Calculated properties

Within ωB97M-V//r²SCAN+rVV10, the reaction Mo(CO)5* + H2 → Mo(CO)4(H2)* + CO on methylated amorphous SiO2 (a model of SiOCH), with 2.8 Si-CH3 and 1.4 OH per nm², carrying the product of Mo(CO)6 → Mo(CO)5* + CO (1.45 nm² supercell) (remark: not checked against measurements; one patch of a glass that a learned potential made; the ligand could probably leave far faster unaided; the slab may have a lower form) is found to have a ΔE‡ (from the adsorbed state) of 1.27 eV and a ΔE‡ relative to the separated reactants of 1.16 eV. Within transition-state theory on rev-vdW-DF2//r²SCAN+rVV10, tris(cyclopentadienyl)lanthanum adsorbed on a full inhibitor layer of aniline (bound by aniline + OH* → C6H6N* + H2O; 4.2 per nm²) on a-HfO$_2$ (6.7 OH/nm²) (1.19 nm² supercell, gas pressure 10 Pa) (remark: not checked against measurements; one patch of a glass that a learned potential made; with estimated vibrations) is found to have a log10 of the equilibrium site occupancy (fraction of sites) by the intact molecule at 250 °C, neglecting reactions of -7.2. Within transition-state theory on r²SCAN+rVV10, the reaction [C4H12O3Si]* + Ru(tmm)(CO)3 → [C4H12O3Si]Ru(tmm)(CO)2* + CO (Ru(tmm)(CO)3 = tricarbonyl(trimethylenemethane)ruthenium) at a full inhibitor layer of butyltrihydroxysilane (bound by Si(nBu)(OH)3 → SiC4H11O3* + ½ H2; 5.1 per nm²) on clean (0001) facet of Ru (1.57 nm² supercell, gas pressure 10 Pa) (remark: not checked against measurements; from a constrained structure, not a true saddle; the final products' energy is unknown; with estimated vibrations) is found to have a log10 of the net rate per site in s⁻¹ at 150 °C, ignoring competing reactions of -52.8, a log10 of the net rate per site in s⁻¹ at 250 °C, ignoring competing reactions of -43.0 and a log10 of the net rate per site in s⁻¹ at 350 °C, ignoring competing reactions of -36.3. Within transition-state theory on HSE06-D3(BJ)//r²SCAN+rVV10, the reaction Ru(PhEt)(Et-chd) → Ru(PhEt)* + Et-chd (Ru(PhEt)(Et-chd) = (1-ethyl-1,4-cyclohexadiene)(ethylbenzene)ruthenium) on amorphous Si$_2$N$_2$O surface model with NH$_2$, OH and NH groups at respective areal densities of 1.7, 3.4 and 3.4 nm⁻² (1.18 nm² supercell, gas pressure 10 Pa) (remark: r2SCAN+rVV10 missed its lab check on sticking probabilities; a lower path may exist; an upper limit; from a constrained structure, not a true saddle; its edge-sharing tetrahedra may be unusually reactive; one patch of a glass that a learned potential made; the slab has a lower form; with estimated vibrations) is found to have a log10 of the rate constant from the adsorbed state in s⁻¹ at 250 °C of -11.8. Within transition-state theory on r²SCAN+rVV10, the reaction MoCl5 → MoCl4* + Cl* at a full inhibitor layer of acetic acid (bound by AcOH → C2H3O2* + ½ H2; 6.7 per nm²), less one molecule per cell, on bare Cu(111) (1.48 nm² cell, gas at 10 Pa) (remark: not checked against measurements; from a constrained structure, not a true saddle; the adsorbed precursor is ionized, so this holds only at about one per cell; the inhibitors move aside, over an unknown barrier; the top may be a constrained point on the way into the layer; with estimated vibrations) is found to have an Arrhenius E$_a$ of the reaction from the adsorbed state at 400 °C of 0.14 eV and a log10 of the attempt frequency for reaction from the adsorbed state in s⁻¹ at 400 °C of 12.7. The reaction O-H* + Ru(EtCp)(dmpd) → O-Ru(EtCp)* + Hdmpd (Ru(EtCp)(dmpd) = (2,4-dimethylpentadienyl)(ethylcyclopentadienyl)ruthenium) on amorphous WO$_3$ with 4.1 OH/nm² (model of the native oxide on W) (1.46 nm² supercell) was studied in r²SCAN+rVV10 (remark: one patch of a glass that a learned potential made), where its Ru-O distance of the bond formed in the reaction, in the product geometry equals 2.02 Å. The reaction O-H* + Mo(NtBu)2(NMe2)2 → O-Mo(NtBu)2(NMe2)* + HNMe2 (Mo(NtBu)2(NMe2)2 = bis(tert-butylimido)bis(dimethylamido)molybdenum) at a full inhibitor layer of ethanol (bound by EtOH + OH* → C2H5O* + H2O; 5.4 per nm²), less one molecule per cell, on a-Al$_2$O$_3$ (7.2 OH/nm²) (1.11 nm² supercell, gas pressure 10 Pa) was studied in transition-state theory on optB88-vdW//r²SCAN+rVV10 (remark: not checked against measurements; crowded by its periodic images; from a constrained structure, not a true saddle; one patch of a glass that a learned potential made; the slab has a lower form; the top may be a constrained point on the way into the layer; with estimated vibrations), where its log10 of the rate constant from the adsorbed state in s⁻¹ at 250 °C equals -11.1. Within ωB97M-V//r²SCAN+rVV10, the reaction Ru(EtCp)* + H2 → RuH* + EtCpH on amorphous Ta2O5 with 4.7 OH per nm², carrying the product of O-H* + Ru(EtCp)(NC4H4) → O-Ru(EtCp)* + pyrrole (1.27 nm² cell) (remark: not checked against measurements; a lower path may exist; one patch of a glass that a learned potential made; the slab has a lower form) is found to have a ΔE‡ (from the adsorbed state) of 1.65 eV and a ΔE‡ relative to the separated reactants of 1.20 eV. Within transition-state theory on rev-vdW-DF2//r²SCAN+rVV10, the reaction Mo(PhEt)2 → C16H19Mo* + H* (by C-H scission; Mo(PhEt)2 = bis(ethylbenzene)molybdenum) at a full inhibitor layer of butanethiol (bound by BuSH → C4H9S* + ½ H2; 6.1 per nm²), less one molecule per cell, on clean (110) facet of W (1.48 nm² supercell, gas pressure 10 Pa) (remark: not checked against measurements; a structure isn't fully relaxed; an unconfirmed saddle; the reference layer relaxed to a lower form; with estimated vibrations) is found to have a log10 of the probability of reaction per gas-surface collision at 250 °C of -17.3. An inhibitor layer of 1-hexene (bound by BuCHCH2 → BuCHCH2*) on clean (110) facet of Mo (1.54 nm² supercell) was studied in rev-vdW-DF2//r²SCAN+rVV10 (remark: r2SCAN+rVV10 missed its lab check on layers' densities and losses; another form of the layer is likelier), where its differential adsorption reaction energy per molecule, 0 → 0.7 molecules/nm² (negative = exothermic) equals -2.12 eV. Within transition-state theory on optB88-vdW//r²SCAN+rVV10, the reaction MoOCl4 → MoOCl3* + Cl* on amorphous InGaZnO4 with 6.9 OH per nm² (1.16 nm² cell, gas at 10 Pa) (remark: r2SCAN+rVV10 missed its lab check on sticking probabilities; a higher saddle may lie on the way; includes a rearrangement of the surface; one patch of a glass that a learned potential made; other bonds change too; the adsorbed molecule has a nearly broken bond; the product can fall back, so it assumes a further step that takes 1 s; the product may have a lower form; the slab has a lower form) is found to have a log10 of the net rate per site in s⁻¹ at 150 °C, ignoring competing reactions of -1.2, a log10 of the net rate per site in s⁻¹ at 250 °C, ignoring competing reactions of -1.0, a log10 of the net rate per site in s⁻¹ at 350 °C, ignoring competing reactions of -0.9 and a log10 of the net rate per site in s⁻¹ at 450 °C, ignoring competing reactions of -0.8. Within transition-state theory on rev-vdW-DF2//r²SCAN+rVV10, the reaction [C6H5O3P]H* + Ru(EtCp)2 → [C6H5O3P]Ru(EtCp)* + EtCpH (Ru(EtCp)2 = bis(ethylcyclopentadienyl)ruthenium) at a full inhibitor layer of phenylphosphonic acid (bound by PhPO3H2 → PC6H6O3* + ½ H2; 4.5 per nm²) on clean TiN (100) facet (1.78 nm² supercell, gas pressure 10 Pa) (remark: not checked against measurements; from a constrained structure, not a true saddle; its electronic state is in doubt; with estimated vibrations) is found to have a log10 of the rate constant from the adsorbed state in s⁻¹ at 250 °C of -55.2.